Simulation summary

| Crystal | Symmetry | Theory | Result |
|---|---|---|---|
| beryllium cadmium zinc arsenide BeCd<sub>2</sub>ZnAs<sub>8</sub> | P1 | hybrid DFT (HSE06) | calculated minimum direct energy gap 1.55 eV |
| Zr3Ta2Si3O | P63/mcm | DFT (r2SCAN) | ΔH<sub>f</sub> -1.34 eV/atom |
| intermetallic Li<sub>2</sub>IrAg | Fm-3m | DFT (r2SCAN) | net magnetic moment μ 0.00 Bohr magnetons per atom |
| ZrTeO<sub>4</sub> | C2/c | DFT (r2SCAN) | density 6.44 g/cm^3; signed distance to the hull of all other phases (positive above) 190 meV atom⁻¹; energy of cohesion 5.44 eV/atom |